[PBEsol] iron aluminum zinc germanide Fe16Al11ZnGe4 (space group I4mm): density of states within about 0.4 eV of the Fermi energy = 1.026 states/eV per atom, spin polarization near EF = -44.92 %, maximum local spin moment = 0.908 μB
[HSE06] ScNi2Pt2Zn intermetallic (space group Imm2): density of states within about 0.4 eV of the Fermi energy = 0.400 states/eV per atom